DFT results

[DFT-LDA] Cd1 Cu2 Mg2 Pt1 Y3 (space group Amm2, #38) (remark: doubtful: it includes the strain energy of another functional's geometry): energy of mixing from Mg3Y3PtCu2 and Cd3Y3PtCu2 in the P-62m structure = -9.133 meV/atom